{"compound": "beta-Mg3As2", "space_group": "P-3m1", "lab value": "Mg3As2 (phase not stated): density = 3.15 g/cm³ (298 K)", "method": "PBE", "density [g/cm^3]": 3.42, "energy above the convex hull of competing phases [meV atom⁻¹]": 19, "energy of cohesion [eV/atom]": 2.70}
{"compound": "CoNiSn", "space_group": "P63/mmc, no. 194", "method": "r2SCAN+rVV10", "density [g/cm^3]": 9.59, "energy above the convex hull of competing phases [meV atom⁻¹]": 153, "energy of cohesion [eV/atom]": 4.46, "total DOS at the Fermi energy [per eV per atom]": 0.53}